MoOF4(a) + BH2(a) → MoOF3(a) + BH2F(a) on a Mo(110) surface by rev-vdW-DF2 → Mo-F bond length in the transition state (breaking bond) 2.31 Å, length of the forming F-B bond in the transition state 2.03 Å, imaginary frequency of the transition state (magnitude, rigid slab) 279 1/cm, net adsorbate charge at the transition state from Bader analysis -1.97 e, ZPE(TS) − ZPE(reactant state) 0.01 eV